When vanadium substituting for aluminum in wurtzite AlN (P63mc) (charge +1, spin 1/2, about Cs symmetry, nucleus: N with 1 V at 1.91 Å and 3 Al at 1.92 to 1.93 Å, 1.91 Å from the atom with the most spin, mean of 3 alike) is calculated with DD-PBE0 on HSE06 geometries (remark: sensitive to the k-mesh), the ¹⁴N Fermi contact hyperfine constant is -3.73 MHz, the nitrogen-14 anisotropic hyperfine parameter (A∥ − a)/2 is 1.58 MHz, the ¹⁴N nuclear quadrupole coupling constant is -0.44 MHz and the spin-up minus spin-down electron count in the atom's Voronoi cell is 0.004 electrons.

When a defect pair of oxygen substituting for nitrogen and a boron monovacancy in zinc-blende BN (charge +1, spin 3/2, about C3v symmetry, nucleus: N with 3 B at 1.53 Å, with the most spin, mean of 3 alike) is calculated with DD-PBE0 on HSE06 geometries (remark: a state with opposed spins is lower; not HSE06's ground state), the ¹⁴N Fermi contact hyperfine constant is 13.2 MHz, the nitrogen-14 anisotropic hyperfine parameter (A∥ − a)/2 is 13.0 MHz, the ¹⁴N nuclear quadrupole coupling constant is 3.43 MHz and the spin-up minus spin-down electron count in the atom's Voronoi cell is 0.752 electrons.